an O vacancy in amorphous Ga-Zn oxide (Ga:Zn = 1:2), mean over sites by DD-PBE0 (remark: a learned potential made the glass; may be too deep; leaves out levels buried in the valence band, so may be too shallow) => filled KS defect level referenced to the conduction-band minimum, charge 0 -2.93 eV